Computed values

[vdW-DF2] AuPS2 [Pm], +2% biaxial strain parallel to (100), zero out-of-plane strain (remark: without LO-TO splitting): highest phonon wavenumber at q = 0 (without LO–TO splitting) = 514 cm^-1
[GGA-PBEsol] BaSrAu4 [P6/mmm] (remark: without LO-TO splitting): highest phonon wavenumber at q = 0 (without LO–TO splitting) = 132 cm^-1